{"compound": "β-Ga₂O₃", "space_group": "C2/m, monoclinic", "system": "nearest-neighbor Liᵢ–Zn_Ga pair, charge +1, spin 1/2, on the Ga site with 4 O at a mean 1.84 Å, about C1 symmetry, nucleus: Ga with 6 O at 1.92 to 2.08 Å, 2.01 Å from the atom with the most spin", "method": "HSE06", "remark": "the isotropic part lacks core polarization", "A_iso(⁶⁹Ga) [MHz]": -49.5, "⁶⁹Ga anisotropic hyperfine parameter b (A∥ = a + 2b) [MHz]": -0.19}
{"compound": "wurtzite GaN", "system": "nearest-neighbor V_Ga–Mn_Ga pair, charge -2, spin 3/2, about Cs symmetry, nucleus: Ga with 4 N at 1.94 to 1.96 Å, 3.18 Å from the atom with the most spin", "method": "r2SCAN on HSE06 geometries", "remark": "may be spin-contaminated; the isotropic part lacks core polarization; in a test radical the isotropic part was over 25% off the all-electron value", "A_iso(⁶⁹Ga) [MHz]": 18.3, "⁶⁹Ga anisotropic hyperfine parameter b (A∥ = a + 2b) [MHz]": 0.64}
{"compound": "zinc-blende GaAs", "system": "Na_Ga center, charge -1, spin 1/2, about C3v symmetry, nucleus: Ga with 4 As at 2.44 to 2.46 Å, 2.44 Å from the atom with the most spin, mean of 3 alike", "method": "HSE06", "remark": "the isotropic part lacks core polarization", "A_iso(⁶⁹Ga) [MHz]": -55.3, "⁶⁹Ga anisotropic hyperfine parameter b (A∥ = a + 2b) [MHz]": -2.13}